Computed values

Ge5C2F2 (P-1, #2) was studied in r²SCAN+rVV10, where its density equals 4.21 g/cc, its cohesive energy Ec equals 4.83 eV atom⁻¹ and its DOS at the Fermi level equals 0.038 per eV per atom.
InSiPS2 (P63mc, #186) was studied in r²SCAN+rVV10, where its density equals 3.31 g/cc, its E_compound − E_competing phases equals 64 meV per atom and its cohesive energy Ec equals 3.96 eV atom⁻¹.
CrAu7Bi (Pm, #6) was studied in r²SCAN, where its density equals 15.86 g/cc, its E_compound − E_competing phases equals 16 meV per atom, its cohesive energy Ec equals 3.33 eV atom⁻¹ and its DOS at the Fermi level equals 0.29 per eV per atom.
ScCrTaO7 (C2/c, #15) was studied in r²SCAN+rVV10, where its density equals 5.01 g/cc, its E_compound − E_competing phases equals 41 meV per atom and its cohesive energy Ec equals 6.38 eV atom⁻¹.
Within r²SCAN+rVV10, RuInAs2 (Pmn21, #31) is found to have a density of 7.87 g/cc, a cohesive energy Ec of 4.04 eV atom⁻¹ and a DOS at the Fermi level of 0.387 per eV per atom.
Within r²SCAN, Fe3Sn (Pm-3m, #221) is found to have a density of 8.49 g/cc, an E_compound − E_competing phases of 92 meV per atom, a cohesive energy Ec of 4.22 eV atom⁻¹ and a DOS at the Fermi level of 0.39 per eV per atom.
Within r²SCAN+rVV10, InGaSb4 (Cm, #8) (spin-paired calculation) is found to have a density of 5.97 g/cc, a cohesive energy Ec of 2.92 eV atom⁻¹ and a DOS at the Fermi level of 0.054 per eV per atom.
Within GGA-PBEsol, ScFeAl (Imma, #74) is found to have a density of 4.62 g/cc and a DOS at the Fermi level of 0.86 per eV per atom.
Within r²SCAN, Mn11Si9N20 (I-4, #82) is found to have a density of 4.45 g/cc, an E_compound − E_competing phases of 24 meV per atom, a cohesive energy Ec of 5.31 eV atom⁻¹ and a DOS at the Fermi level of 0.03 per eV per atom.
Within r²SCAN, Mn2NF (Cmmm, #65) is found to have a density of 5.05 g/cc, an E_compound − E_competing phases of 114 meV per atom, a cohesive energy Ec of 4.37 eV atom⁻¹ and a DOS at the Fermi level of 0.25 per eV per atom.
Nb3Ru (P4/mmm, #123) was studied in r²SCAN, where its density equals 9.44 g/cc, its E_compound − E_competing phases equals -23 meV per atom, its cohesive energy Ec equals 6.65 eV atom⁻¹ and its DOS at the Fermi level equals 0.47 per eV per atom.
MgGa2TiO6 (Pna21, #33) was studied in r²SCAN+rVV10, where its density equals 4.92 g/cc, its E_compound − E_competing phases equals 11 meV per atom and its cohesive energy Ec equals 5.71 eV atom⁻¹.
Au2SbO3 (Pnn2, #34) was studied in r²SCAN+rVV10, where its density equals 10.24 g/cc, its E_compound − E_competing phases equals 309 meV per atom and its cohesive energy Ec equals 3.75 eV atom⁻¹.
MnAlSi (P4/nmm, #129) was studied in r²SCAN, where its density equals 4.37 g/cc, its E_compound − E_competing phases equals 40 meV per atom, its cohesive energy Ec equals 4.11 eV atom⁻¹ and its DOS at the Fermi level equals 0.30 per eV per atom.
GaSnSb (P63mc, #186) was studied in r²SCAN+rVV10, where its density equals 5.60 g/cc, its E_compound − E_competing phases equals 53 meV per atom, its cohesive energy Ec equals 3.18 eV atom⁻¹ and its DOS at the Fermi level equals 0.03 per eV per atom.
Within r²SCAN+rVV10, BeGaSiP3 (P31, #144) is found to have a density of 3.12 g/cc, an E_compound − E_competing phases of 18 meV per atom and a cohesive energy Ec of 4.19 eV atom⁻¹.
Within r²SCAN+rVV10, ScAs3Se6 (C2/m, #12) is found to have a density of 5.19 g/cc, an E_compound − E_competing phases of 58 meV per atom and a cohesive energy Ec of 3.50 eV atom⁻¹.
Within r²SCAN, Nb6C (P-1) is found to have a density of 8.24 g/cc, an E_compound − E_competing phases of 34 meV per atom, a cohesive energy Ec of 6.82 eV atom⁻¹ and a DOS at the Fermi level of 0.92 per eV per atom.
Li6Mn2O5F3 (Cc, #9) was studied in r²SCAN+U, where its density equals 3.55 g/cc and its E_compound − E_competing phases equals 66 meV per atom.
Within r²SCAN, TiRu3B2 (Pm) is found to have a density of 9.04 g/cc, an E_compound − E_competing phases of 1 meV per atom, a cohesive energy Ec of 6.55 eV atom⁻¹ and a DOS at the Fermi level of 0.27 per eV per atom.
Cu2In (Fd-3m, #227) was studied in r²SCAN, where its density equals 9.17 g/cc, its cohesive energy Ec equals 3.43 eV atom⁻¹ and its DOS at the Fermi level equals 0.221 per eV per atom.
Ca4C3 (C2/m) was studied in r²SCAN, where its density equals 2.08 g/cc, its E_compound − E_competing phases equals 10 meV per atom, its cohesive energy Ec equals 4.64 eV atom⁻¹ and its DOS at the Fermi level equals 0.36 per eV per atom.
NiCr2ZrO6 (Pc) was studied in r²SCAN+U, where its density equals 5.75 g/cc and its E_compound − E_competing phases equals 48 meV per atom.
Within r²SCAN+rVV10, Nb2MoTe4 (I4/mmm, #139) is found to have a density of 7.85 g/cc, an E_compound − E_competing phases of 288 meV per atom, a cohesive energy Ec of 4.41 eV atom⁻¹ and a DOS at the Fermi level of 0.54 per eV per atom.
Ca2VMoN4 (P63/mmc, #194) was studied in r²SCAN, where its density equals 5.32 g/cc, its E_compound − E_competing phases equals 102 meV per atom, its cohesive energy Ec equals 5.34 eV atom⁻¹ and its DOS at the Fermi level equals 0.05 per eV per atom.
Within r²SCAN, Ca3IrO5 (Pnma) is found to have a density of 5.12 g/cc, an E_compound − E_competing phases of 49 meV per atom and a cohesive energy Ec of 5.51 eV atom⁻¹.
Within r²SCAN+rVV10, SiSeF8 (F-43m) is found to have a density of 2.98 g/cc, an E_compound − E_competing phases of 205 meV per atom and a cohesive energy Ec of 3.87 eV atom⁻¹.
Within r²SCAN+rVV10, Cu3SF (P1, #1) is found to have a density of 6.00 g/cc, an E_compound − E_competing phases of 63 meV per atom, a cohesive energy Ec of 3.90 eV atom⁻¹ and a DOS at the Fermi level of 0.12 per eV per atom.
AgCuPtS2 (P21/c, #14) was studied in r²SCAN+rVV10, where its density equals 7.89 g/cc, its E_compound − E_competing phases equals 177 meV per atom and its cohesive energy Ec equals 4.06 eV atom⁻¹.
Cr5B4 (P-4m2, #115) (spin-paired calculation) was studied in r²SCAN, where its density equals 6.54 g/cc, its cohesive energy Ec equals 5.03 eV atom⁻¹ and its DOS at the Fermi level equals 0.506 per eV per atom.
CuGe2O5 (Pmma, #51) was studied in r²SCAN, where its density equals 4.59 g/cc, its E_compound − E_competing phases equals 70 meV per atom and its cohesive energy Ec equals 4.72 eV atom⁻¹.
Within r²SCAN, BaNi2Fe2N4 (P2) is found to have a density of 5.34 g/cc, an E_compound − E_competing phases of 98 meV per atom, a cohesive energy Ec of 4.68 eV atom⁻¹ and a DOS at the Fermi level of 0.35 per eV per atom.